First-principles data

Within DFT-PBEsol, a neutral Zn-on-Br antisite in a sheet of ZnBr2 (36-atom cell, Zn-rich) is found to have a formation energy of 2.11 eV.

PdRh2La2 (No. 127) was studied in rev-vdW-DF2 (remark: doubtful: it includes the strain energy of another functional's geometry), where its formation energy per atom equals -0.62 eV/atom.

Fe3Ti2Zr (No. 123) was studied in DFT-r2SCAN (remark: doubtful), where its mean density of states in a window of roughly ±0.4 eV centred on EF equals 0.346 states/eV per atom.

Within r2SCAN+D3(BJ)-ATM, the (110) face of BiSc3Te2 (No. 139) (5.8 Å film) is found to have a mean density of states in a window of roughly ±0.2 eV centred on EF of 0.743 states/eV per atom.

The (100) face of InMg2Ba6 (No. 69) (6.1 Å film) was studied in PET-OMat-S (machine-learned potential), where its surface energy equals 0.28 J m⁻².

Within DFT-r2SCAN, the (100) surface of TaNb3Ti2C6 (C2/m) (9.3 Å film) is found to have a mean nearest-neighbor separation of 2.135 angstrom, a height difference between the highest and lowest nuclei in the film of 7.779 angstrom and a shortest interatomic distance of 2.045 angstrom.

A substitutional Zn impurity at the Pd site (next to 6 Ga and 3 U) in GaPdU (No. 189) (11.1% Zn) was studied in SOGGA, where its mean density of states in a window of roughly ±0.4 eV centred on EF equals 1.857 states/eV per atom, its spin polarization ratio near the Fermi energy equals 68.14 %, its total spin moment ms of the cell equals 19.85 μ_B and its largest on-site spin moment equals 2.124 μ_B.

Zn5Zr4Ca (No. 123) was studied in DFT-HSE06 (remark: doubtful: it includes the strain energy of another functional's geometry), where its formation energy per atom equals -0.25 eV/atom.